{"formula": "SeZn", "case": "indium replacing zinc, charge state +1, free-carrier scattering neglected, defect concentration 1 × 10²⁰ cm⁻³", "xc": "r2SCAN + T-matrix and Boltzmann transport", "remark": "this method missed its lab check on dopants that give free carriers; the defect's scattering is probably a little low", "relative decrease in lattice thermal conductivity κ_L at 300 K [%]": 13, "defect-induced thermal resistivity at 300 K [m K/kW]": 8.4}
{"formula": "3C-SiC", "sg": "F-43m", "case": "Br on C's site, charge +1, no free-carrier scattering, 1e20 defects/cm³", "xc": "PBEsol (partly with r2SCAN force constants) + T-matrix and Boltzmann transport", "remark": "the same calculation in r2SCAN missed its lab check on dopants that give free carriers; the defect's scattering is probably a little low; may not be converged in the phonon mesh; from a small supercell, whose images affect the defect strongly", "relative decrease in lattice thermal conductivity κ_L at 300 K [%]": 62, "defect-induced thermal resistivity at 300 K [m K/kW]": 3.4}
{"formula": "GaInO4Zn", "sg": "R3m, No. 160", "case": "interstitial silicon, ordered approximant, 1e20 defects/cc, each with charge +4, excl. free-carrier scattering, directional avg.", "xc": "r2SCAN + T-matrix and Boltzmann transport", "remark": "this method missed its lab check on dopants that give free carriers; the defect's scattering is probably a little low; the real, disordered material conducts heat much less well; probably a little high, from the phonon mesh; rough, as an atom is too loosely held to be harmonic; its structure depends on the supercell's size", "relative decrease in lattice thermal conductivity κ_L at 300 K [%]": 59, "defect-induced thermal resistivity at 300 K [m K/kW]": 60}
{"formula": "α-Ga2O3", "case": "interstitial zinc, +2 charge state, 1 × 10²⁰ defects per cm³, excluding scattering by free carriers, isotropic average", "xc": "PBEsol (partly with r2SCAN force constants) + T-matrix and Boltzmann transport", "remark": "the same calculation in r2SCAN missed its lab check on dopants that give free carriers; the defect's scattering is probably a little low", "relative decrease in lattice thermal conductivity κ_L at 300 K [%]": 20, "defect-induced thermal resistivity at 300 K [m K/kW]": 17}